YCuS₂ (P3m1) by GGA-PBEsol (remark: without LO-TO splitting) -> highest zone-center phonon frequency 345 cm-1
ordered Hf₀.₇₅Ti₀.₂₅S₂ (R3̄m) by HSE -> calculated band gap 0.73 eV
LaNiAl (P2₁/c), aluminum-site cadmium, substituted fraction x = 1/8 by GGA-PBEsol -> density of states within about 0.4 eV of the Fermi level 0.657 states/eV per atom
Ta₃Nb₂Au(110) slab (P4/mmm), thickness t = 9.4 Å by r²SCAN -> surface energy 2.30 J/m2
SrRh₂O₆ (P3̄1m), neutral interstitial oxygen, 27-site supercell by HSE -> density of states within about 0.4 eV of the Fermi level 0.066 states/eV per atom, spin polarisation near the Fermi level -90.96 %, net spin moment of the cell 10 μB, largest spin moment on one atom 0.982 μB
LiBa₃Nb₂O₉ (P3̄m1), neutral oxygen vacancy defect (next to 1 Li and 1 Nb), pure-element reservoirs, 30-atom supercell by SevenNet-0 (machine-learned potential) -> formation energy -0.08 eV
ThNiSi (I4₁md) by HSE (remark: doubtful: it includes the strain energy of another functional's geometry) -> formation energy -0.88 eV/atom
W₄Mo₂C₃(010) slab (Cm), thickness t = 18.0 Å by r²SCAN -> calculated band gap 0.00 eV
ordered W₀.₅Mo₀.₅AlN₂(112̄0) slab (P3m1), thickness t = 4.5 Å by HSE (remark: doubtful: it includes the strain energy of another functional's geometry) -> surface energy 1.67 J/m2
FeGa₃ (P4₂/mnm), gallium-site indium (3-fold site), substituted fraction x = 1/24 by vdW-DF3-opt2 (remark: doubtful: it includes the strain energy of another functional's geometry) -> substitution energy 0.58 eV
BaAu₂InBi (I4̄m2) by PET-OMat-S (machine-learned potential) -> volume 28.8 Å³/atom
ordered BaAg₂Sn₀.₅Ge₁.₅ (P4̄m2), neutral silver vacancy defect (site 3 of 3), 40-site supercell by GGA-PBEsol -> density of states within about 0.4 eV of the Fermi level 0.504 states/eV per atom